First-principles data

Within our DFT code (PBE), GaInP₂ on +0%-strained GaInAs₂ (cation first) (remark: positive if it keeps its carrier in the second material) is found to have a conduction band edge discontinuity at the interface of 0.556 eV.
Cu2ZnHfTe4 (P-42m) was studied in HSE06, where its theoretical smallest direct band-gap energy Eg,dir equals 2.33 eV.
GdOBr (gadolinium oxybromide) (#166) was studied in r2SCAN+rVV10, where its crystal density equals 6.53 g/cm^3, its formation energy ΔEcp relative to the most competing phases equals 43 meV per atom and its cohesive energy equals 6.05 eV/atom.
Within PBEsol, with faces that a learned potential relaxed and DFT didn't, Ba₂ErCu₃ (#156) (face: (0 0 1)) is found to have an energy of formation of a 5 nm nanocrystal based on surface slabs optimised with an ML potential instead of DFT of 0.085 eV/atom.
Within HSE06, LuBiO₂Cl₂ (#99) is found to have a theoretical smallest direct band-gap energy Eg,dir of 4.13 eV.
Within r2SCAN, Cs₃AcAsO₃(AsO₄) (#156) is found to have a crystal density of 5.23 g/cm^3, a formation energy ΔEcp relative to the most competing phases of 4 meV per atom and a cohesive energy of 4.58 eV/atom.
Th₂NiCu (#225) was studied in r2SCAN, where its volume equals 21.9 Å³ per atom.
Within PBE, the YMgGa(112̄1) surface (#189) is found to have a surface energy γ of 1.10 J m⁻².
Within rev-vdW-DF2, TlAl3P2S2 (P3m1) is found to have a crystal density of 3.70 g/cm^3 and a formation energy ΔEcp relative to the most competing phases of 121 meV per atom.
Within PBE, the rock-salt protactinium monocarbide(100) surface is found to have a vacuum work function of 2.18 eV.
ScPd₂Si₂ (#139) was studied in r2SCAN, where its magnetic moment per atom equals 0.00 μ_B/atom.
B2 LaAg was studied in PBE, where its magnetic moment per atom equals 0.00 μ_B/atom.
Within r2SCAN, GaRuCl5 (C2/c) is found to have a crystal density of 3.55 g/cm^3, a formation energy ΔEcp relative to the most competing phases of 81 meV per atom and a cohesive energy of 3.17 eV/atom.
Within HSE06, Pb2SCl2 (P-3m1) is found to have a theoretical smallest direct band-gap energy Eg,dir of 2.33 eV.
Within PBE, HgNi₂S₂ (#139) is found to have an E_form of -0.23 eV/atom.
Within PBE, the (111) surface of CaLa3 (Pm-3m) is found to have a surface energy γ of 0.68 J m⁻².
Within r2SCAN, the hydrogen interstitial (Hᵢ) in YRe₂BC (#63) is found to have an Eb of one added H atom of -0.61 eV, a change in cell volume induced by one extra hydrogen atom of 3.9 Å³ and a H-induced change in net cell magnetic moment (one atom added) of 0.00 Bohr magnetons.
KSiBO₄ (#149) was studied in r2SCAN, where its magnetic moment per atom equals 0.00 μ_B/atom.
Tl₂Zn₃Te₄ (#21) was studied in r2SCAN+rVV10, where its magnetic moment per atom equals 0.00 μ_B/atom.
Sr2MnFeO6 (P4/mmm) was studied in r2SCAN, where its crystal density equals 5.71 g/cm^3, its formation energy ΔEcp relative to the most competing phases equals 28 meV per atom, its cohesive energy equals 5.28 eV/atom and its DOS(EF) equals 0.06 per eV per atom.
the La₃Pb(211) surface (#221) was studied in PBE, where its surface energy γ equals 0.82 J m⁻².
Within r2SCAN, K₂BeO₂ (#14) is found to have an E_form of -1.99 eV/atom.
Al2O3: α-Al2O3 with 1 C and 1 H added, and 1 Al and 2 O removed, in charge state +2, structure 6ef43f was studied in our DFT code (PBEsol), where its E − E_start equals -1.37 eV.
Within VASP (PBE), the NV⁻ centre with side-site C and back-site Sn in (+0.5, +2, 0)%-strained 3C-SiC is found to have a D_ZFS of 1053 MHz, a rhombic ZFS parameter of 622 MHz and an isotropic ¹³C HFCC at C1 of 48.2 MHz.
Within PBEsol, ZrMoRu₂As₂ (#11) is found to have a volume of 15.3 Å³ per atom.
Within r2SCAN, LuYHg₂ (#225) is found to have a crystal density of 11.24 g/cm^3, a formation energy ΔEcp relative to the most competing phases of 2 meV per atom, a cohesive energy of 2.89 eV/atom and a DOS(EF) of 0.62 per eV per atom.
GaP (dopant: Be, doping density: 10^18.3/cm³, growth: 900 °C at anion share 0) was studied in HSE (33% exact exchange) defect and phase energies in mass action, where its log10 of the solubility limit in cm⁻³ equals 18.53 and its thermodynamic supersaturation equals -0.0891 eV.
Within r2SCAN, the hydrogen interstitial (Hᵢ) in LaNi₄In (#216) is found to have an Eb of one added H atom of 0.43 eV, a change in cell volume induced by one extra hydrogen atom of 4.3 Å³ and a H-induced change in net cell magnetic moment (one atom added) of 0.00 Bohr magnetons.
Within VASP (LAK), a layer of CdS on +2.5%-strained GaAs, starting with the anion plane (remark: positive if it keeps its carrier in the second material) is found to have a valence band edge offset of 1.01 eV and a conduction band edge discontinuity at the interface of -0.0436 eV.
Within r2SCAN+rVV10, PtB (platinum monoboride) (#187) is found to have a theoretical band gap of 0.00 eV.
Within LDA, Zn2GaSe3Br (P1) is found to have a magnetic moment per atom of 0.00 μ_B/atom.
Hg₄Se₃S₅O₂₈ (#1) was studied in HSE06+D3, where its volume equals 16.4 Å³ per atom.